1. Cd2KRbAs2 (space group P-3m1): PBEsol c44 12.42 GPa, ν_VRH 0.243, polycrystalline longitudinal elastic wave velocity v_l 3.358 km s⁻¹, polycrystalline shear wave velocity 1.958 km s⁻¹, Debye temperature from elastic constants 207.2 K
2. AuRbSe (space group Cmcm), (100)-oriented surface, 10.1 Å thick film: HISS ionization potential (IP) 4.95 eV